Simulation summary

CoNbO4 (space group C2/m), Co on Nb's site by r2SCAN with HSE06 band edges => number of unpaired electrons (q = -1) 5, number of unpaired electrons (q = -2) 4